DFT results

Formula; Space group; Functional; Result; measured
BiSeBr (bismuth selenobromide); P21/m; HSE06+D3; "theoretical density 6.109 g cm⁻³; ⟨dNN⟩ 2.889 angstrom; a-axis lattice constant 7.045 angstrom; unit-cell parameter b 4.142 angstrom; lattice constant c 7.325 angstrom; β (conventional cell) 110.7 deg"; BiSeBr (Pnma): density = 6.94 g/cm³ (298 K, X-ray)
SrMoF6; R-3; DFT (PBEsol); "theoretical density 3.009 g cm⁻³; ⟨dNN⟩ 2.008 angstrom; a-axis lattice constant 6.146 angstrom; lattice constant c 15.06 angstrom; mean Sr-site bond distance (CN = 6) 2.395 angstrom"; -